First-principles data

r²SCAN gives an In atom (bonded to 6 O; 3.09 Å from the defect) at interstitial H (charge +1; as a hydroxyl; nearest metals Zn at 2.5 Å, In at 2.5 Å, Ga at 2.6 Å, Zn at 2.7 Å and Zn at 3.0 Å) in In-Ga-Zn oxide (amorphous, 5:1:6 metal atomic ratio) (remark: not checked against measurements; a learned potential made the glass; includes a lasting rearrangement of the glass; without the cell's charged background, about 0.2 eV higher per unit of positive charge; with the core hole its sign may differ) an initial-state In 1s binding-energy shift (relative to its element's mean in the defect-free film) of 0.46 eV and an initial-state In 1s binding-energy shift (relative to the same atom without the defect) of 0.22 eV.
a collision-limit estimate on ωB97M(2)//PBE0-D3(BJ) with Lindemann falloff predicts that the gas-phase reaction TaCl3 → TaCl2 + Cl (remark: not checked against measurements; a ground state's spin is unsure; the products need a change of spin) has a log10 of an upper bound on the rate constant in s⁻¹ (300 °C, in 100 Pa of N2) of -27.9.